DFT results

At the DFT (r2SCAN) level, Cu$_{2}$Fe$_{3}$Pt$_{3}$ (Immm) shows a mean Bader charge (Fe) of 0.75 e, a mean Bader charge (Pt) of -0.81 e and a mean Bader charge (Cu) of 0.10 e.

At the DFT (r2SCAN) level, Na3AuO2 (Ibam) shows an energy above hull of 0.0 meV/atom, a cohesive energy of 3.26 eV/atom, a density of 5.70 g/cm³ and a formation energy with spin-orbit coupling of -1.200 eV/atom.